DFT results

When interstitial C in zinc-blende InAs (F-43m) is calculated with hybrid DFT (HSE06) (remark: this charge state isn't settled), the distance from the C atom to its nearest neighbour, As (charge +1) is 1.89 Å.
We ran hybrid DFT (HSE06) on the C interstitial (C_i) in GeAsSe (Pnna, #52) and found that its distance from the C atom to its nearest neighbour, As (charge +1) is 1.97 Å, its distance from the C atom to its nearest neighbour, Ge (charge 0) is 1.99 Å and its distance from the C atom to its nearest neighbour, As (charge -2) is 1.99 Å.
When the C interstitial (C_i) in ordered In0.75Al0.25As (P-43m, #215) (ordered alloy) is calculated with DD-RSH-CAM, the distance from the C atom to its nearest neighbour, As (charge +2) is 1.88 Å and the distance from the C atom to its nearest neighbour, As (charge 0) is 1.84 Å.
When the C interstitial (C_i) in gallium monoarsenide is calculated with DFT (r2SCAN) (remark: this charge state isn't settled), the distance from the C atom to its nearest neighbour, As (charge 0) is 1.85 Å.